First-principles data

TaNb2Zn (P4/mmm) by r²SCAN -> Fermi-level density of states 0.83 per eV per atom
RbNa2LiCl4 (Cmcm) by r2SCAN+rVV10 -> density of states effective mass for electrons 0.43 m_0, NC (300 K) 7.1e+18 cm^-3, energy separation between the two lowest conduction bands 0.85 eV, effective hole mass 3.9 m_0, valence-band density-of-states effective mass 4.3 m_0, valence-band effective DOS at room temperature 2.2e+20 cm^-3
MgZrSb (I4/mmm) by r²SCAN -> V/N 23.5 Å3/atom
C16H4AgCl4N8 (I41/a) by r2SCAN+rVV10 -> interband imaginary permittivity ε″ at 0.5 eV 0.13, interband imaginary permittivity ε″ at 0.75 eV 3.1, interband imaginary permittivity ε″ at 1 eV 2.6, interband imaginary permittivity ε″ at 1.25 eV 2.4, interband imaginary permittivity ε″ at 1.5 eV 5.3, interband imaginary permittivity ε″ at 2 eV 4.3